Simulation summary

Crystal; Symmetry; Theory; Remark; Net magnetic moment [μB/atom]
Ba2SiSe4; P21/m, monoclinic; r²SCAN+rVV10; -; 0.0
CuC6N2H16Br4; P-1, triclinic; r²SCAN+rVV10; the magnetic order is undecided; 0.0
Sc3CrC4; Immm, orthorhombic; r²SCAN; -; 0.0
LiCaBi; Pnma, orthorhombic; r²SCAN; -; 0.0
MgScO(BO3); Pmc21, orthorhombic; r²SCAN; -; 0.0
SrS3 (strontium trisulfide); Aea2, orthorhombic; HSE; -; 0.0
MnFe5Al4; Pmmm, orthorhombic; r²SCAN; -; 0.0
Tb3Te4; Pbam, orthorhombic; r²SCAN; 4f moments left out; 0.0